amorphous In2O3 (a-In2O3), In atom (bonded to 5 O; 3.09 Å from the defect) at interstitial H (charge -1; as H on metal; nearest metals In at 1.7 Å, In at 3.1 Å, In at 3.1 Å, In at 3.2 Å and In at 3.5 Å)
functional: LAK on r2SCAN geometries
remark: such values missed their lab check, which had only other elements; a learned potential made the glass; usually not the lowest form at this charge; includes a lasting rearrangement of the glass
quadrupole coupling C_Q of ¹¹⁵In: -126 MHz